Computed values

1. H-decorated V_N near the interface between HfO2 and GaN(0001), at a depth of 1.5 Å in GaN, measured from interface 1 between its Ga face (0001) and HfO2: HSE06 hybrid DFT (remark: one site in one model; one charge is only metastable; the passivant doesn't stay bonded at the defect; includes a wider rearrangement of the stack; its depth differs with its charge; this method missed its lab check) E(+2/+1) − EV, with EV of GaN 3.56 eV
2. a Si dangling bond (backed by three N) with added Br near the interface of Si3N4 on the polar faces of GaN, 1.0 Å into the amorphous Si3N4 from interface 2, the N face, (000-1), of GaN against Si3N4: HSE06 hybrid DFT (remark: one site in one model; the glass itself may hold the carrier; a lower structure may be missing; the passivant doesn't stay bonded at the defect; the defect moves or rebonds away from this site; a nearby site is lower; a lower state of another sort isn't counted; its rebonding leaves an atom further out short of a bond; this method missed its lab check) E(+2/+1) − EV, with EV of GaN 0.95 eV